Calculated properties

According to r²SCAN, ScBP2 (P-3m1, trigonal) has a formation enthalpy of -0.48 eV per atom.

At the rSCAN level, MnTe (Cmcm, orthorhombic) shows a mean density of states in a window of roughly ±0.4 eV centred on E_F of 0.220 states/eV per atom and a maximum local spin moment of 4.084 μ_B. Experimentally, MnTe (NiAs type, P63/mmc) has an ordered moment of 5 μB (for Mn).

At the WC level, SbO2 (P42/mnm, tetragonal) shows a mean density of states in a window of roughly ±0.2 eV centred on E_F of 0.320 states/eV per atom.

At the WC level, Cr3Hf2ZrN6 (Amm2, orthorhombic) (external pressure of 8 GPa) shows a net magnetic moment μ of 0.64 μB/atom.

According to GGA-PBEsol, YSc3AlInN6 (Pmm2, orthorhombic) (+1.6% [100] uniaxial strain) has a cell volume per atom of 11.7 Å^3/atom.

According to GGA-PBEsol, InAlSb2 (Cm, monoclinic) (+2% [010] uniaxial strain) has a mean density of states in a window of roughly ±0.4 eV centred on E_F of 0.528 states/eV per atom, an elastic strain energy of 1.246 meV per atom and an axial stress under uniaxial loading (tensile positive) of 0.518 GPa.

At the DFT-LDA level, SnZnO2 (P3m1) (at 12 GPa) shows a calculated VBM–CBM gap of 0.00 eV.

At the PBE+D3(BJ) level, orthorhombic SiS2 ((001) biaxial strain, ε = +0.8%) shows a directional harmonic mean hole mass ⟨1/m_h*⟩⁻¹ of 1.591 mₑ, an elastic strain energy of 0.241 meV per atom and a direction-averaged in-plane stress σ_ip (positive for tension) of 0.196 GPa.

According to GGA-PBEsol, WMoO6 (Amm2, orthorhombic) ((001) biaxial strain, ε = -2%) has a longest Mo bond length in the first coordination shell of 1.861 Å and an ε_zz (z normal to the (001) plane) of 2.135 %.

According to GGA-PBEsol, anatase-type ZrO2 (I41/amd) (+3% biaxial strain in the (001) plane) has a minimum optical phonon frequency ω_min at the Γ point (imaginary modes negative) of 134.5 1/cm, an average ε_∞ of 4.513, an orientationally averaged refractive index in the long-wavelength limit of 2.124 and an optical anisotropy Δn (n_e − n_o) of -0.035. Measurements on unstrained ZrO2 (baddeleyite, P21/c) find a size of the birefringence of 0.07 (single crystal, at 589 nm). Measurements on unstrained ZrO2 (phase not stated) find an electronic permittivity of 4.8 (refractive index squared) and a refractive index of 2.173.

According to MACE-MPA-0 (machine-learned potential), YScTaNbO8 (P2, monoclinic) has a cell volume per atom of 12.6 Å^3/atom.

At the PET-OMAD-S (machine-learned potential) level, Ga7BP8 (Pm, monoclinic) (constrained to the Ga7BAs8 lattice) (remark: without LO-TO splitting) shows a highest Γ-point phonon frequency of 516 1/cm.

At the vdW-DF-C09 level, V2S3Se (P3m1, trigonal) (constrained to the Hf2S3Se lattice) shows a maximum local spin moment of 1.281 μ_B.

According to MACE-MPA-0 (machine-learned potential), Sc3GaO6 (R32, rhombohedral) (R32 ordering, 50% unlike pairs) has a formation enthalpy of -3.22 eV per atom.

According to PET-OMAD-S (machine-learned potential), W3MoO12 (P4, tetragonal) ((001) biaxial strain, ε = -1%) (remark: without LO-TO splitting) has a highest Γ-point phonon frequency of 1044 1/cm.

At the r²SCAN level, ZrWC (P3m1) (-2.25% biaxial strain in the (11-20) plane, other dimensions held) shows a ⟨d_NN⟩ of 2.157 Å, a distance from tungsten to the closest atom in its first coordination shell of 2.116 Å and a longest W bond length in the first coordination shell of 2.136 Å.

According to rVV10, TiInP2 (P4/mmm, tetragonal) (constrained to the ScInP2 lattice) has a mean density of states in a window of roughly ±0.2 eV centred on E_F of 0.678 states/eV per atom, an average Fermi velocity of 3.995 10⁵ m/s, a spin polarization near the Fermi level of 46.98 % and a maximum local spin moment of 0.450 μ_B.

At the WC level, CdHgSTe (P4/mmm) (on the lattice of GeHgSTe) (remark: doubtful) shows an average Fermi velocity of 7.749 10⁵ m/s.

At the PET-MAD-S 1.6 (machine-learned potential) level, TaWMoN3 (R3) (+3% biaxial strain in the (0001) plane) shows a cell volume per atom of 10.8 Å^3/atom.

According to GGA-PBEsol, CuSbSe2O8 (Pm, monoclinic) has a cell volume per atom of 14.4 Å^3/atom.

According to r²SCAN, Y3In2GaN6 (P4mm, tetragonal) (remark: doubtful) has a directional harmonic mean hole mass ⟨1/m_h*⟩⁻¹ of 0.940 mₑ.

According to CHGNet 0.3.0+D3(BJ) (machine-learned potential), YScAlN3 (I4mm, tetragonal) (external pressure of 9 GPa) has a cell volume per atom of 11.2 Å^3/atom.

According to PET-OMAD-S (machine-learned potential), Ca2Sb (I4/mmm, tetragonal) has a Hill shear modulus of 26.69 GPa, a polycrystalline Young's modulus (Hill) of 64.13 GPa, a stiffness matrix element C11 of 64.59 GPa, a stiffness matrix element C12 of 15.80 GPa, a stiffness matrix element C13 of 17.53 GPa and a stiffness matrix element C33 of 96.95 GPa.

According to PBE+U, KCo2Nb3O10 (P4/mmm, tetragonal) has a lattice constant a of 3.970 Å and a lattice constant c of 14.96 Å.